DFT results

formula & space group & system & method & lowest barrier to long-range interstitial C migration from a machine-learned interatomic potential [eV] \\
\hline
Ni25Si9 & P-3 & ion: C, by: interstitial, directions: 1 & a learned potential (on structures that it relaxed and DFT didn't) & 0.66 \\